| Crystal | Space group | System | Method | Remark | γ_surf [J m⁻²] |
|---|---|---|---|---|---|
| As₄SSc₅ | Immm, orthorhombic | (010) face | r2SCAN meta-GGA | - | 0.7 |
| Ba₂S₈Zr₃ | C2/m, monoclinic | (311̄) face | r2SCAN meta-GGA | - | 0.4 |
| AcHg₆ | P4/mmm, tetragonal | (100) face | r2SCAN meta-GGA | - | 0.5 |
| Zr5In4Al | P4/m | (310) surface | r2SCAN meta-GGA | - | 1.3 |
| BaCeN₂ | P6₃/mmc, hexagonal | (0001) face | r2SCAN meta-GGA | - | 0.8 |
| C₂HfTa₃ | P3̄m1, trigonal | (0001) face | r2SCAN meta-GGA | - | 2.7 |
| BeBr₃Cs | R3m, rhombohedral | (123̄2) face | r2SCAN+rVV10 | perhaps lowered by a distortion | 0.2 |
| CSi₃Y₅ | P6₃/mcm, hexagonal | (202̄1) face | r2SCAN meta-GGA | - | 1.2 |
| BaFeKNa₂O₁₈Si₄Ti₃ | P1, triclinic | (001) face | r2SCAN+U | - | 0.6 |
| CdCu₂GeS₃Te | Cm, monoclinic | (010) face | r2SCAN meta-GGA | - | 0.5 |
| MoO₃Y | Pnma, orthorhombic | (001) face | r2SCAN meta-GGA | - | 1.6 |
| F₆GaMo | R3̄, rhombohedral | (112̄0) face | r2SCAN+U | - | 0.9 |
| Nb₃S₃Se | P6₃/m, hexagonal | (112̄0) face | r2SCAN+rVV10 | - | 1.0 |
| Ag₂O₄SiZn | Pc, monoclinic | (100) face | r2SCAN+rVV10 | may be polar | 1.0 |
| HfTi3N | Pmn21 | (011) surface | r2SCAN meta-GGA | - | 2.4 |
| Ba4Si23 | Pm-3n | (110) surface | r2SCAN meta-GGA | perhaps lowered by a distortion | 0.5 |
| Fe₈Si | I4/mmm, tetragonal | (101) face | r2SCAN meta-GGA | - | 2.5 |
| Lu₂PbSe₄ | Pnma, orthorhombic | (102) face | r2SCAN meta-GGA | - | 0.6 |
| VNiP | Pnma | (110) surface | r2SCAN meta-GGA | - | 2.0 |
| Co₆Fe₅Si | Immm, orthorhombic | (100) face | r2SCAN meta-GGA | - | 2.6 |
| MgO₃Zn₂ | Cmc2₁, orthorhombic | (100) face | r2SCAN meta-GGA | - | 1.2 |
| BPbSc₃ | Pm3̄m, cubic | (210) face | r2SCAN meta-GGA | - | 1.8 |
| Ag2HgGeTe3S | Cm | (110) surface | r2SCAN meta-GGA | - | 0.2 |
| FeSbS | P21/c | (100) surface, no spin | r2SCAN meta-GGA | - | 1.1 |